DFT results

rVV10 predicts that triclinic ZrAuCl6 (P-1) ((010)-plane biaxial strain: -1%) has a lowest ω_opt(Γ) (< 0 if imaginary) of 54.91 cm^-1.